Simulation summary

* half-Heusler MgPdSb [F-43m], Sn(Sb), x_Sn = 5%: MS-PBEl D(E) averaged from about 0.4 eV below to about 0.4 eV above E_F 0.383 states/eV per atom
* Sc2CF2 MXene [P-3m1]: HSE lattice parameter along the a axis 3.275 Å, lattice constant c 7.163 Å, crystal density 3.493 g/cm^3, mean nearest-neighbor separation 2.212 Å, Sc–neighbour distance averaged over the 6 closest atoms 2.234 Å
* AgCuHgGeSe4 [I-4], Cd substituting for Hg, 1 in 4: HSE calculated largest energy gap near the Fermi level 0.490 eV, calculated HOMO-LUMO gap 0.490 eV
* Hf3Zr3CN3 [Cm], V substituting for Hf (next to 3 N), 1 in 9: r2SCAN+SOC (remark: doubtful: it includes the strain energy of another functional's geometry) substitution energy 1.28 eV
* Ru2PtAg [R3m]: GGA-PBEsol lowest zone-center optical phonon frequency (negative if imaginary) 66.78 1/cm
* CuZn3Ga [Cmcm], (100) face, slab thickness = 6.4 Å: MS1 calculated bandgap 0.00 eV
* SrN6 [Fddd], (010) face, slab thickness = 14.4 Å: TPSS conduction band minimum below the vacuum level 1.93 eV
* V3CrSe8 [R-3m]: HSE (remark: doubtful: the cells may be in different spin or electronic states, so their differences needn't come from the stated change) net spin moment 0.45 μB/atom
* ZrCrB [P4/nmm]: OFR2 D(E) averaged from about 0.4 eV below to about 0.4 eV above E_F 0.610 states/eV per atom
* MgHg2S3 [Imm2], (010) face, slab thickness = 12.3 Å: GGA-PBEsol surface energy per unit area 0.25 J m⁻²
* LaCrAs2, (11-20) surface slab, thickness: approx. 8 Å, indexing: ordered cell, substitution: Y for outermost La: LDA work function φ 3.98 eV
* CrFe3Co4 [Fmm2]: EV93 (remark: doubtful) net spin moment 1.05 μB/atom